DFT results

r2SCAN+rVV10 predicts that Al<sub>4</sub>InSb<sub>5</sub> [Imm2, no. 44] has a vibrational free energy (200 K) of 8 meV/atom.
r2SCAN meta-GGA gives Cu<sub>2</sub>S<sub>2</sub>Sn [Pm, no. 6] a vibrational free energy (200 K) of -6 meV/atom.
r2SCAN+rVV10 predicts that Se2F [P1] has a vibrational free energy (200 K) of 4 meV/atom.
r2SCAN meta-GGA gives As1 Cu1 In2 S2 [I-4m2] a vibrational free energy (200 K) of 4 meV/atom.
r2SCAN+rVV10 predicts that AgAl<sub>3</sub>As<sub>2</sub>Te<sub>2</sub> [P-4m2, no. 115] has a vibrational free energy (200 K) of 9 meV/atom.
r2SCAN meta-GGA predicts that LiO<sub>2</sub>Tl [I4<sub>1</sub>/amd, no. 141] has a vibrational free energy (298 K) of -3 meV/atom.
r2SCAN meta-GGA gives Co<sub>3</sub>Ir<sub>2</sub> [C2/m, no. 12] a vibrational free energy (200 K) of 9 meV/atom.
r2SCAN+rVV10 gives Ag<sub>2</sub>BaSSe<sub>3</sub>Si [P1, no. 1] a vibrational free energy (200 K) of -5 meV/atom.